Computed values

At the r2SCAN+rVV10 level, the band of the O-H stretch of hydrogen-bonded OH bonded to Si (the higher in wavenumber of 2 such; one mode per cell) at the reacting site after the step O-H* + Mo(NtBu)2(NMe2)2 → O-Mo(NtBu)2(NMe2)* + HNMe2 on α-cristobalite SiO2(101) with 4.9 single silanols per nm² (1.6 nm² cell) (remark: the product may have lower forms) shows a bond length averaged over the stretching bonds of 0.973 Å, a longitudinal interatomic force constant (Cartesian IFC) of the bond of 45.1 eV/Å² and a dHB(H···O) of 2.15 Å.
According to rev-vdW-DF2, the band of the symmetric N-C stretch of CH3 bonded to N (mixed with the rock of CH3 bonded to N; 2 modes per cell) at the reacting site after the step Si-H* + HfCp(NMe2)3 → Si-Hf(C5H5)(NMe2)2* + HNMe2 on Si(100)-(2×1), with one H on each dimer atom (1.2 nm² cell) (remark: the product may have lower forms) has a bond length averaged over the stretching bonds of 1.457 Å.
According to PBEsol, the band of the symmetric N-H stretch of weakly hydrogen-bonded NH2 bonded to Si (2 modes per cell) at the reacting site before the step N-H* + SiH3(NiPr2) → N-SiH3* + HNiPr2 on β-Si₃N₄(0001) with surface densities of 6.0 nm⁻² for NH₂ and 6.0 nm⁻² for NH (1.5 nm² per periodic cell) has a bond length averaged over the stretching bonds of 1.023 Å.